Simulation summary

When the (100) surface of V4Pd (space group Fmmm) (10.7 Å film) is calculated with DFT-PBEsol, the work function Φ is 4.06 eV.

When niobium incorporated on the tungsten sublattice in a sheet of ordered W0.5Mo0.5Te2 (sublattice concentration 1/6) is calculated with vdW-DF3-opt2, the work function Φ is 5.18 eV.

We ran HSEsol on a (11-20)-oriented film of SrNiSi2 (thickness t ≈ 10 Å (ordered-cell indices), Pt substitution at the outermost Ni sites) and found that its work function Φ is 3.54 eV.

When the (100) surface of Ta6Nb (space group C2/m) (10.3 Å film) is calculated with hybrid DFT (HSE06), the work function Φ is 4.16 eV.